Calculations on Ca_{In} in cubic diindium trioxide (charge 0, spin 1/2, on the In site with 6 O at a mean 2.18 Å, about C1 symmetry, nucleus: O with 4 In at 2.13 to 2.29 Å, 2.73 Å from the atom with the most spin) with r²SCAN on HSE06 geometries (remark: a lower, rearranged state exists; in a test radical the isotropic part was over 25% off the all-electron value) yield an isotropic hyperfine interaction with the oxygen-17 nucleus of -17.6 MHz and an anisotropic ¹⁷O hyperfine coupling constant b (A∥ = a + 2b) of -21.1 MHz. Calculations on tetragonal (P42/nmc) Hf0.5Zr0.5O2 doped with Al on 6.25% of the cation sites, with compensating vacancies on 1.56% and uncompensated vacancies on 1.56% of the O sites (fully relaxed, single Hf15Zr15Al2O62 SQS) with DFT-PBEsol (remark: not checked against measurements; the atoms moved further after the cell was relaxed, which leaves some stress) yield a shortest pseudocubic lattice parameter of 5.037 Å, a length of the middle pseudocubic axis of 5.040 Å and a largest of the three pseudocubic cell lengths of 5.156 Å. Calculations on a freestanding (100)-oriented tetragonal ZrO2 (P42/nmc) thin film with a thickness of 8 cation layers ((a, b, c) = (3.6, 3.6, 5.2) Å for indexing, 2:1 F-for-O exchange on both faces, 3 O replaced per face per 37 Å² cell) with r²SCAN+rVV10 (remark: not checked against measurements; it may have no barrier to the lower form; only metastable) yield a cation interlayer distance d_1,2, counted from the higher-vacuum-level face of 1.987 Å, a cation interlayer distance d_2,3, counted from the higher-vacuum-level face of 1.750 Å, a cation interlayer distance d_3,4, counted from the higher-vacuum-level face of 1.843 Å, a cation interlayer distance d_4,5, counted from the higher-vacuum-level face of 1.786 Å, a cation interlayer distance d_5,6, counted from the higher-vacuum-level face of 1.777 Å and a cation interlayer distance d_6,7, counted from the higher-vacuum-level face of 1.958 Å. With r²SCAN on HSE06 geometries, we obtain for a vacancy of Ga next to interstitial H in zinc-blende GaAs [F-43m] (charge 0, spin 1, about Cs symmetry, nucleus: As with 4 Ga at 2.45 to 2.48 Å, 4.08 Å from the atom with the most spin, mean of 2 alike) (remark: the ground state is unsure) a ⁷⁵As nuclear quadrupole coupling constant of 13.2 MHz and a ∫(ρ↑ − ρ↓) dV over the atom's Voronoi cell of 0.045 electrons. Calculations on the O-site N dopant in low-density a-InGaZnO4 (5.24 g/cc) (at an O position whose bonds measured 2.02 and 2.04 Å to Zn and 2.22 and 2.23 Å to In before the defect was created) with HSE06 (relaxed in HSE06) (remark: a learned potential made the glass; not checked against measurements, and a related check on crystals missed; one site in one model) yield a ΔE for filling V_O with ½N2 (q = 0 → -1, E_F = E_CBM, negative if favorable) of -0.33 eV and a ΔE for filling V_O with ½N2 (q = +2 → -1, E_F = E_CBM, negative if favorable) of -0.59 eV. With RPBE ΔSCF on r²SCAN+rVV10 geometries, we obtain for a C atom (in C3H7Si; bonded to 2 H, C and Si) of reacted Si(nPr)Cl3 (split into C3H7Si (on Mo) and 3 × Cl (on Mo)) on bare Mo(110) (coverage 0.89 per nm²) (remark: not checked against measurements; other products may be lower) a core-level C 1s binding-energy shift (relative to C bonded to 2 H, C and Si in gaseous Si(nPr)Cl3, after adding the adsorbate-free surface's work function) of -2.21 eV. With transition-state theory with Eckart tunneling on PW6B95-D3(BJ)//ωB97X-D3(BJ), we obtain for the gas-phase protolysis WF6 + HCl → WClF5 + HF (remark: the same calculation in ωB97M-V missed its lab check on rates; part of the path wasn't followed, so the barrier may be higher) a log10(k_∞/cm³ molecule⁻¹ s⁻¹) at 100 °C of -27.5, a log10(k_∞/cm³ molecule⁻¹ s⁻¹) at 200 °C of -24.3, a log10(k_∞/cm³ molecule⁻¹ s⁻¹) at 300 °C of -22.2 and a log10(k_∞/cm³ molecule⁻¹ s⁻¹) at 400 °C of -20.8. With r²SCAN+rVV10, we obtain for the reaction HfI4 → HfI4* (between the inhibitors) at a full inhibitor layer of (dimethylamino)trimethylsilane (bound by SiMe3(NMe2) + H* → SiC3H9* + C2H7N; 2.5 per nm²), less one molecule per cell, on amorphous HfO2 surface with an OH density of 6.7 nm⁻² (1.19 nm² periodic slab model) (remark: not checked against measurements; a higher saddle may lie on the way; a lower path may exist; one patch of a glass that a learned potential made; the top may be a constrained point on the way into the layer) an apparent activation energy relative to the separated reactants of -0.59 eV and a barrier height measured from the adsorbed state of 0.80 eV. With DFT-r2SCAN, we obtain for an O vacancy holding one H in amorphous In-Ga-Zn oxide (In:Ga:Zn = 2:3:1) (charge -1, with H bonded to Ga at 1.53 Å, and 2.26 Å from the nearest O) (remark: a learned potential made the glass; this method's wavenumbers just missed their lab check) a maximum harmonic vibrational wavenumber of H of 2076 1/cm and a Bader charge of H of -0.41 e. Calculations on the aqueous equilibrium [Ce(H2O)9]⁴⁺ + H2PO4⁻ ⇌ [Ce(H2PO4)(H2O)8]³⁺ + H2O (ligand, in any protonation state: phosphate) with LC-ωPBE-D3(BJ)/SMD//B3LYP-D4 with no outer waters (remark: the same calculation in ωB97M-V/SMD missed its lab check; the method's mean absolute error on like measurements is 8.8 log units) yield a binding constant expressed as log10 K at 25 °C of 12.0. Calculations on the gas-phase reaction CoCp(CO)(NMe3) → CoCp(NMe3) + CO with a collision-limit estimate on ωB97M(2)//PBE0-D3(BJ) (remark: not checked against measurements; a ground state's spin is unsure) yield a log10(k∞,max/s⁻¹) at 200 °C of 3.4, a log10(k∞,max/s⁻¹) at 300 °C of 5.9 and a log10(k∞,max/s⁻¹) at 400 °C of 7.7. With binary-encounter-Bethe (BEB) theory on Hartree-Fock orbitals with an ωB97M-V threshold, we obtain for gaseous Te(CF3) (name: (trifluoromethyl)tellurium) (remark: not checked against measurements) a Maxwellian EII rate coefficient at kT_e = 2 eV of 3.1e-16 m³/s, a Maxwellian EII rate coefficient at kT_e = 3 eV of 2.1e-15 m³/s, a Maxwellian EII rate coefficient at kT_e = 5 eV of 1.2e-14 m³/s and a Maxwellian EII rate coefficient at kT_e = 10 eV of 5.7e-14 m³/s. With r²SCAN molecular dynamics, we obtain for one impact of a neutral 8 eV He atom on uncovered W(100) substrate (incident along the normal, on a line that passes 0.19 Å from W 1.5 Å below the top and 0.21 Å from W 4.7 Å below the top, slab at 0 K, depths below the host's highest atom, negative above it) (remark: one trajectory, not a mean) a substrate kinetic energy E_k at 87.5 fs of 0.17 eV. With PBEsol ΔSCF on r²SCAN geometries, we obtain for a nearest-neighbor F_{i}–O_{i} pair in germanium (at the measured lattice, charge -1, atom: Ge with 1 O at 1.79 Å, 1 F at 2.13 Å and 3 Ge at 2.42 to 2.48 Å, 1.8 Å from the defect) (remark: such values missed their lab check; one k-point can split like atoms by about 0.3 eV; it made Ge-O's shifts about four times too small) a Ge 2p XPS chemical shift relative to the defect-free host of -0.08 eV. With HSE06-D3//r²SCAN+rVV10, we obtain for N2 on hydroxylated α-quartz SiO2(0001) with 9.7 geminal (Q2) silanols per nm² (molecularly adsorbed at 0.70 per nm²) (remark: the same calculation in r2SCAN+rVV10 missed its lab check) an E_ad (negative values indicate attraction to the surface) of -0.13 eV. Calculations on PbCaLi [P-6m2, no. 187] (structure optimized with r2SCAN) with HSE06 + Boltzmann transport with a constant mean free path (remark: the same calculation in r2SCAN missed its lab check) yield an ordinary Hall coefficient for B ∥ a and ω_cτ ≪ 1 at 295 K (R_H < 0 for electrons) of 14.1 ×10⁻¹⁰ m³/C, an ordinary Hall resistivity per unit field ρ_H/B at 295 K for weak B along c (negative for electron-like conduction) of 15.9 ×10⁻¹⁰ m³/C and a low-field ordinary Hall constant at 295 K, averaged over field directions (positive if hole-like) of 14.7 ×10⁻¹⁰ m³/C. With RPBE//rev-vdW-DF2, we obtain for molybdenum(V) chloride [P-1, no. 2] (remark: has imaginary modes; open d shells are described poorly without a U; only collinear orders in a small cell were searched) a M_tot per f.u. of 1 μ_B and a maximum local moment m_max of 0.84 μ_B. With DFT-r2SCAN, we obtain for an O atom (bonded to 1 In and 3 Zn; 2.64 Å from the defect) at an O vacancy holding two H (charge 0; as two H on metals; the missing O was bonded to 1 In and 3 Zn; nearest metals Zn at 1.9 Å, Zn at 1.9 Å, In at 2.1 Å, Zn at 2.2 Å and In at 3.6 Å) in amorphous In-Ga-Zn oxide (In:Ga:Zn = 5:1:6) (remark: not checked against measurements; a learned potential made the glass; with the core hole its sign may differ) an initial-state contribution to the O 1s binding energy shift from the average over O atoms in the defect-free film of 0.07 eV and an initial-state ΔBE(O 1s) vs. the same atom without the defect of 0.13 eV. Calculations on the reaction Ru(tmm)(CO)3 → Ru(tmm)(CO)2* + CO (Ru(tmm)(CO)3 = tricarbonyl(trimethylenemethane)ruthenium) at a full inhibitor layer of bis(dimethylamino)dimethylsilane (bound by SiMe2(NMe2)2 + H* → SiC4H12N* + C2H7N; 2.0 per nm²) on OH- and NH-terminated β-Si3N4(0001) (6.0 OH/nm², 6.0 NH/nm²) (at a gas pressure of 10 Pa, in a 1.50 nm² simulation cell) with transition-state theory on ωB97M-V//r²SCAN+rVV10 (remark: not checked against measurements; from a constrained structure, not a true saddle; the slab has a lower form; with estimated vibrations) yield a log10 of the forward rate constant from the adsorbed state (s⁻¹) at 250 °C of -18.2. Calculations on layered hexagonal ZnO alloyed with Li and Ga (8.33% and 8.33% of the cation sublattice, respectively), flat layers imposed (fully relaxed, single Zn40Li4Ga4O48 SQS) with r²SCAN+rVV10 yield a mean net Bader charge of Zn of 1.31 e, a mean net Bader charge of Li of 0.90 e, a mean net Bader charge of Ga of 1.95 e and a mean net Bader charge of O of -1.33 e. Calculations on the reaction C2H3O2* + NH3 → AcOH + NH2* at a full inhibitor layer of acetic acid (bound by AcOH → C2H3O2* + ½ H2; 7.6 per nm²) on bare Ru(0001) (1.57 nm² cell) with r²SCAN+rVV10 (remark: this method missed its lab check on layers' densities and losses) yield an apparent activation energy relative to the separated reactants of 0.85 eV, a reaction energy to the adsorbed products, relative to the separated reactants of 0.72 eV, a reaction energy from the separated reactants to the separated products of 1.33 eV and a ΔE_des (gaseous product) of 0.61 eV. Calculations on a Ga atom (bonded to 4 O; 3.00 Å from the defect) at an O vacancy (charge +2; the missing O was bonded to 3 Ga; nearest metals Ga at 1.9 Å, Ga at 2.1 Å, Ga at 2.3 Å, Ga at 3.0 Å and Ga at 3.1 Å) in amorphous Ga2O3 with DFT-r2SCAN (remark: such values missed their lab check; a learned potential made the glass; includes a lasting rearrangement of the glass) yield a ⁷¹Ga quadrupolar coupling constant C_Q of -20.1 MHz and an EFG asymmetry parameter η of 0.55. Calculations on interstitial Mn in C [Fd-3m] (charge +1) with DFT-PBEsol (remark: from a small supercell, whose images affect the defect strongly; rough, as a distortion around the defect is nearly unstable) yield a bond-stretching force constant k between Mn and its nearest C neighbor of 23.1 eV/Å², a radial force constant k_r between Mn and each of the 2nd to 4th closest neighbouring C atoms of 24.0 eV/Å², a k_stretch(Mn–C) for the 5th–7th nearest C of 15.0 eV/Å² and a k_stretch(Mn–C) for the 8th–10th nearest C of 14.1 eV/Å². Calculations on gaseous Hf(EtCp)(NMe2)⁻ (doublet, anion of: (dimethylamido)(ethylcyclopentadienyl)hafnium) with ωB97X-D3(BJ) yield a charge on the Hf atom from Hirshfeld population analysis (HPA) of 0.07 e, an EtCp ligand charge (Hirshfeld) of -0.60 e, a Hirshfeld group charge q(NMe₂) of -0.47 e, a Hf Hirshfeld spin population of 0.78, a Hirshfeld spin population on the ethylcyclopentadienyl ligand of 0.22 and a Hirshfeld spin population of the NMe2 group of 0.00.